Bi7Sb (space group C2/m, No. 12), near pair / DFT (PBEsol) / E(pair) − E(isolated defects): 0.009 eV
Si6ON7 (space group P1, No. 1), near pair / DFT (PBEsol) (remark: doubtful: it includes the strain energy of another functional's geometry) / E(pair) − E(isolated defects): -1.730 eV